First-principles data

Crystal  Space group  System  Theory  Remark  Result
AlCa₂Ir₂  Immm, #71  +0.75% axial strain in the [001] direction  r2SCAN  -  average DOS within approximately ±0.2 eV of the Fermi level 0.405 states/eV per atom; strain-induced change in total energy 0.347 meV per atom; longitudinal stress in uniaxial tension (+) or compression (−) 0.800 GPa
MnPd₈  I4/mmm, #139  ε_biax = -1% in the (110) plane  PBEsol  -  average DOS within approximately ±0.2 eV of the Fermi level 1.397 states/eV per atom; spin polarization near the Fermi level 14.55 %; maximum atom-resolved spin moment 3.859 μ_B; strain-induced change in total energy 1.530 meV per atom; mean in-plane stress σ_∥ (positive = tensile) -1.771 GPa
BGa₂InSb₄  R3m, #160  under 4 GPa  LDA  -  average DOS within approximately ±0.2 eV of the Fermi level 0.072 states/eV per atom
BaSn₂  P6/mmm, #191  -  PBEsol  -  average DOS within approximately ±0.2 eV of the Fermi level 0.486 states/eV per atom; c11 51.84 GPa; c12 54.29 GPa; c13 14.07 GPa; c33 40.96 GPa; c44 20.19 GPa
LaMnNP  P4/nmm, #129  ε_biax = +1.5% in the (001) plane  r2SCAN  -  average DOS within approximately ±0.2 eV of the Fermi level 0.148 states/eV per atom; spin polarization near the Fermi level 18.36 %; maximum atom-resolved spin moment 1.978 μ_B
CdCuO₂  I4̄2d, #122  -  r²SCAN-L  -  average DOS within approximately ±0.2 eV of the Fermi level 0.412 states/eV per atom; spin polarization near the Fermi level -82.24 %; maximum atom-resolved spin moment 0.597 μ_B
LaAg2Pb2  I4/mmm  -  LAK  -  average DOS within approximately ±0.2 eV of the Fermi level 0.251 states/eV per atom
Cu₂Ge  P6̄2m, #189  -  PBEsol  -  average DOS within approximately ±0.2 eV of the Fermi level 0.288 states/eV per atom; structural energy difference relative to the Fm3̄m form 5.78 meV per atom
CrLaRuSi₂  I4̄m2, #119  -  HSE12s  -  average DOS within approximately ±0.2 eV of the Fermi level 0.387 states/eV per atom; spin polarization near the Fermi level 2.39 %; maximum atom-resolved spin moment 3.388 μ_B
As₃BIn₂  I4/mmm, #139  -  PBEsol  doubtful  average DOS within approximately ±0.2 eV of the Fermi level 0.489 states/eV per atom
Ge₄PtS₃Te₂  I4mm, #107  -  PBEsol  -  average DOS within approximately ±0.2 eV of the Fermi level 0.317 states/eV per atom
Ca6Zn2N  Fm-3m  on the lattice of Ca6Mg2N  LDA  doubtful  average DOS within approximately ±0.2 eV of the Fermi level 0.872 states/eV per atom
Co2Ni2GeSi  P4mm  -  PBEsol  -  average DOS within approximately ±0.2 eV of the Fermi level 1.179 states/eV per atom; spin polarization near the Fermi level -37.51 %; G_VRH 49.76 GPa; aggregate Young's modulus Y (VRH) 138.1 GPa; c11 231.7 GPa; c12 200.9 GPa
Al₂Cu₃NbNi₂  P3m1, #156  -  r2SCAN  -  average DOS within approximately ±0.2 eV of the Fermi level 0.478 states/eV per atom
Bi₂Ga₅N₂P  R3m, #160  -  SOGGA  -  average DOS within approximately ±0.2 eV of the Fermi level 0.267 states/eV per atom
InNi₂U₂  P4/mbm, #127  -  LDA  -  average DOS within approximately ±0.2 eV of the Fermi level 2.373 states/eV per atom; spin polarization near the Fermi level 68.18 %; maximum atom-resolved spin moment 0.883 μ_B
CInN₂Ti₄  P6̄m2, #187  -  PBEsol  -  average DOS within approximately ±0.2 eV of the Fermi level 0.446 states/eV per atom
Au₃Ta₂  I4/mmm, #139  +2% axial strain in the [100] direction  r2SCAN  -  average DOS within approximately ±0.2 eV of the Fermi level 0.580 states/eV per atom; longitudinal stress in uniaxial tension (+) or compression (−) 4.081 GPa
AlPt₈  I4/mmm, #139  -1% axial strain in the [001] direction  OFR2  -  average DOS within approximately ±0.2 eV of the Fermi level 0.893 states/eV per atom; strain-induced change in total energy 0.627 meV per atom; longitudinal stress in uniaxial tension (+) or compression (−) -1.366 GPa
Mn₄Mo₅V  P4/mmm, #123  -  LDA  -  average DOS within approximately ±0.2 eV of the Fermi level 1.330 states/eV per atom
AuBa₄Pt₂Zn  P6̄m2, #187  (112̄0) plane strained biaxially by +2.4%, remaining dimensions unchanged  r2SCAN  -  average DOS within approximately ±0.2 eV of the Fermi level 0.678 states/eV per atom; strain-induced change in total energy 5.190 meV per atom; mean in-plane stress σ_∥ (positive = tensile) 0.864 GPa
GePt₅  C2/m, #12  -  PBEsol  -  average DOS within approximately ±0.2 eV of the Fermi level 0.668 states/eV per atom
U2Nb  P6/mmm  -  r2SCAN  -  average DOS within approximately ±0.2 eV of the Fermi level 1.417 states/eV per atom; mean Fermi velocity ⟨v_F⟩ 2.455 10⁵ m/s
Al₅CuRh₄  P4/mmm, #123  ε_biax = +2.4% in the (001) plane  LAK  doubtful  average DOS within approximately ±0.2 eV of the Fermi level 0.299 states/eV per atom
Cr₈Ru  I4/mmm, #139  ε_biax = -3% in the (001) plane  PBEsol  -  average DOS within approximately ±0.2 eV of the Fermi level 1.004 states/eV per atom; strain-induced change in total energy 39.58 meV per atom; mean in-plane stress σ_∥ (positive = tensile) -18.70 GPa
Ag₂PtSr  Cmcm, #63  -  HSE06  -  average DOS within approximately ±0.2 eV of the Fermi level 0.280 states/eV per atom
Fe₃Pt₂  P6₃/mmc, #194  -  PBEsol+SOC  -  average DOS within approximately ±0.2 eV of the Fermi level 1.035 states/eV per atom; maximum atom-resolved spin moment 3.092 μ_B; magnitude of the largest atomic orbital magnetic moment 0.101 μ_B
NiTa₃W₂  P4/mmm, #123  under +2.25% shear between [001] and [100]  LDA  -  average DOS within approximately ±0.2 eV of the Fermi level 0.918 states/eV per atom; strain-induced change in total energy 1.937 meV per atom; shear stress component 1.803 GPa
AuCoIn₄Sr₂  Amm2, #38  -  HISS  -  average DOS within approximately ±0.2 eV of the Fermi level 0.388 states/eV per atom
CrPV  P6̄2m, #189  -  TM  -  average DOS within approximately ±0.2 eV of the Fermi level 0.899 states/eV per atom
SiPd2  I4/mmm  -  SCAN  -  average DOS within approximately ±0.2 eV of the Fermi level 0.333 states/eV per atom
CuGa₃La  I4mm, #107  +2% axial strain in the [110] direction  TPSS  -  average DOS within approximately ±0.2 eV of the Fermi level 0.345 states/eV per atom